DFT results

According to DFT-PBEsol, the neutral Vac_O defect (6-fold site) in double perovskite ReCoSr2O6 (30-atom simulation cell, with respect to the elemental phases) (remark: doubtful) has a formation energy of 4.46 eV.

At the HISS level, the Ge_Ta defect in CoTa2 (I4/mcm) (substitution level 1/16) shows a density of states within about 0.4 eV of the Fermi level of 0.568 states/eV per atom.

At the BEEF-vdW level, Cd substituting for Sc in Y2ScRh3 (P4/mmm) (1 in 4) shows a density of states within about 0.4 eV of the Fermi level of 0.465 states/eV per atom.

According to r²SCAN+D3(BJ), Bi2I5Br (P1) has a formation energy of -0.83 eV/atom.